Calculated properties

When MgZn6Se7 in R3m, #160 is calculated with PET-OMat-S (machine-learned potential) (remark: without LO-TO splitting), the ω_max(Γ) is 314 cm^-1.
We ran PBEsol on Al3B2P5 in R3m, #160 (remark: doubtful: the k-mesh, or the interpolation on it, may be too coarse) and found that its lattice thermal conductivity in the c direction at 300 K is 22.48 W/m·K.
When K2Cd2SnTe4 in C2/m, #12 is calculated with PBEsol, the lowest zone-center optical phonon frequency (negative if imaginary) is 33.67 cm^-1, the mean clamped-ion dielectric constant is 8.573 and the isotropically averaged refractive index n(λ → ∞) is 2.928.
We ran PBE0 on Hg4ZnS2Te3 in R3m (on the lattice of Cd4ZnS2Te3) and found that its calculated electronic band gap is 0.4 eV.
We ran G0W0+BSE on ZnPbF6 in R-3, #148 (+2% strain applied along the [1-100] axis) and found that its binding energy E_bind of the lowest momentum-direct exciton is 0.995 eV and its n at 589 nm including e–h interaction is 1.580.
When ZrSi2Ge3 in P3m1, #156 is calculated with PET-OMAD-S (machine-learned potential), the V/N is 23 Å3/atom.
When Cs2AuCl in P4/mmm, #123 is calculated with BEEF-vdW, the V/N is 42 Å3/atom.
When KVCl6 in R-3 is calculated with LDA, the lowest zone-center optical phonon frequency (negative if imaginary) is 70.14 cm^-1.